DFT results

rhombohedral GeSb$_{2}$Se$_{2}$Te$_{2}$ (R3m), nanosheet, 1 monolayer
functional: LDA
remark: doubtful: it includes the strain energy of another functional's geometry
E$_{form}$: -0.1 eV per atom

rubidium molybdenum sulfide Rb4MoS4 (#215)
functional: r2SCAN+rVV10
maximum spin magnetic moment on a single atom: 1.479 μ_B

rhombohedral GeSb$_{2}$Te$_{4}$ (GST-124) (R$\bar{3}$m)
functional: GGA-PBEsol
V/N: 29 Å3/atom

L11 NiCu (R-3m)
functional: GGA-PBEsol
unit-cell edge length a: 2.473 Å
c lattice constant: 12.20 Å